Calculated properties

formula & symmetry & functional & ΔE$_f$ [eV/atom] \\
\hline
Hf$_2$ZnGa$_5$ & Cmmm, no. 65 & PBEsol & -0.36 \\